First-principles data

We ran r2SCAN+rVV10 on a (0 0 1) slab of orthorhombic WTe2 and found that its surface energy per unit area is 0.18 J/m^2. We ran r²SCAN on a (3 1 1) slab of Y2Ir6B (Fm-3m) and found that its surface energy per unit area is 2.50 J/m^2. We ran r²SCAN on LaMn2Si2 (I4/mmm) and found that its mass density is 5.48 g/cc, its energy relative to the most stable decomposition products is -79 meV per atom, its cohesive energy is 4.58 eV per atom and its D(E_F) is 0.58 per eV per atom. We ran HSE06 with spin-orbit coupling where it matters, averaged at 300 K, over all directions on GaAl2P3 (Cc) and found that its HSE06 mean hole effective mass m_h* is 0.62 m_e. When Hf2CN (R-3m) is calculated with r²SCAN, the shear modulus G is 196 GPa and the modulus of elasticity is 469 GPa. We ran r²SCAN on YZr2N3 (I4/mmm) and found that its E_ads(F) from r2SCAN is -2.558 eV. When Ba4BiS2 (Cmcm) is calculated with r2SCAN+rVV10 (remark: the magnetic order is undecided), the magnetization M is 0.14 μB/atom. When HgZn2S3 (Cc) is calculated with derived from a search for surface states (r2SCAN+rVV10) (remark: may differ on a face or cut of like energy), the surface-to-bulk band gap ratio (semilocal DFT) is 97 %. We ran r²SCAN on CrNbO4 (I41md) and found that its maximum magnetic moment on an individual atom is 2.37 Bohr magnetons, its net magnetization is 0.00 T and its energy gain of the FM state over the most stable alternative spin configuration is -3 meV per magnetic atom. When ScTi2PtN (Cmcm) is calculated with r²SCAN, the magnetization M is 0.00 μB/atom. When NaPd2Si2 (I4/mmm) is calculated with r²SCAN, the K_0 is 101 GPa. We ran HSE06, on the structure from rev-vdW-DF2 on SnGeO4 (Cmmm) and found that its high-frequency dielectric constant (HSE06) is 4.04. When Mn3Pd5 (Cmmm) is calculated with PBEsol, the K_0 is 168 GPa. When a (3 1 1) slab of Ba2MgAl7 (C222) is calculated with r2SCAN+rVV10, the surface energy per unit area is 0.99 J/m^2. When Bi3InS6 (R3m) is calculated with r²SCAN, the K_0 is 24 GPa. When AgAuTeS3 (P21/c) (element: S, hole: whole) is calculated with r2SCAN, with a whole hole, the first inflection point of the S K-edge with a full core hole is 2470.0 eV, the energy of the first absorption maximum at the sulfur K edge in the full-core-hole (FCH) approximation is 2470.6 eV, the σ_abs at the first S K-edge XAS peak (FCH) is 0.170 Mb and the photon energy of the most intense S 1s NEXAFS resonance with a full core hole is 2470.6 eV. We ran r2SCAN+rVV10 on Pt3P2S8 (P-3m1) and found that its K_0 is 18 GPa. We ran r²SCAN on Zr3ON (R-3) and found that its mass density is 6.99 g/cc, its energy relative to the most stable decomposition products is 38 meV per atom, its cohesive energy is 6.89 eV per atom and its D(E_F) is 0.50 per eV per atom. When PbHfO3 (R-3) is calculated with r2SCAN+rVV10, the shear modulus G is 30 GPa and the modulus of elasticity is 74 GPa. We ran r²SCAN on SrLa4Pt4 (Pnma) and found that its magnetization M is 0.00 μB/atom. When LaGa2 (P6/mmm) is calculated with r²SCAN, the K_0 is 73 GPa. When TiW7 (P4/mmm) is calculated with r2SCAN+rVV10 (remark: 53% if the elements aren't told apart), the proportion of the equilibrium particle surface occupied by the dominant facet type is 34 %. When Ag2MgSiTe4 (I-4) (carriers: holes) is calculated with HSE06 with spin-orbit coupling where it matters, averaged at 300 K, over all directions, the HSE06 mean hole effective mass m_h* is 0.61 m_e. We ran HSE06 on CaTi3O7 (Pnma) and found that its calculated lowest direct bandgap is 4.84 eV, its mass density is 3.26 g/cc and its energy relative to the most stable decomposition products is 70 meV per atom. When RbB6 (Pm-3m) is calculated with r2SCAN, harmonic, the min ω_opt(Γ) (r2SCAN, < 0 if imaginary) is 208 cm^-1, the r2SCAN maximum zone-center phonon frequency without the nonanalytic correction is 1152 cm^-1, the lowest cell-doubling phonon frequency (r2SCAN, negative if imaginary) is 136 cm^-1, the r2SCAN imaginary soft-mode frequency (most negative value, 0 if none) is 0 cm^-1, the highest r2SCAN phonon frequency is 1152 cm^-1 and the r²SCAN mean phonon frequency is 541 cm^-1. When Co3Ge2Si (P1) is calculated with r²SCAN, the volume is 11.5 Å3/atom. When Li2ZrN2 (P-3m1) is calculated with r²SCAN, the calculated band gap E_g is 2.13 eV. We ran the study of a defect (r2SCAN, against HSE06's band edges, with one trapped carrier's self-interaction removed) on fluorine in an interstitial position (F_i) in Ca3Al3SbSi2O14 (P321) and found that its ΔE_f of the defect at midgap under optimal growth conditions for its formation is 1.79 eV and its interstitial E_f at E_F = E_g/2 (elemental chemical potential) is -1.46 eV. We ran the study of adsorption in BEEF-vdW (on RPBE's structures) on the (510) surface of Fe7Ga3 (C2/m) and found that its BEEF-vdW ensemble uncertainty in the O adsorption energy is 0.21 eV. When a (1 1 0) slab of Cr3Si-type Mo3Pt is calculated with r2SCAN+rVV10, the surface energy per unit area is 3.37 J/m^2. We ran r2SCAN+rVV10, against HSE06's band edges on interstitial H in Sn5Se4 (P21/c) and found that its distance of the deepest charge transition level from the closer band edge is 0.03 eV, its donor energy level below the bottom of the conduction band is 0.03 eV, its E_A − E_V is 0.32 eV and its E_f(H_i⁺, E_F = E_VBM) is 0.93 eV. When RhPd5 (P-3m1) is calculated with r2SCAN+rVV10, the magnetization M is 0.52 μB/atom.